First-principles data

1. rhombohedral RbCd(NO2)3 (R3, No. 146): r²SCAN+rVV10 net magnetic moment 0.0 μB per atom
2. α-Bi2Sn2O7 (Cc, No. 9): DFT (r2SCAN) shear modulus 61 GPa, Young's modulus 156 GPa
3. monoclinic Sc2Ti2O7 (C2/m, No. 12), Sb-for-Ti substitution: r²SCAN, against HSE06's band edges defect's donor level, below the conduction-band bottom 1.68 eV, defect's acceptor level, above the valence-band top 3.75 eV, defect's deepest level, from the nearer band edge 1.68 eV
4. L10 CoPt (P4/mmm, No. 123), neutral Pt vacancy: r²SCAN+rVV10 change of the net moment by a vacancy 0.16 μB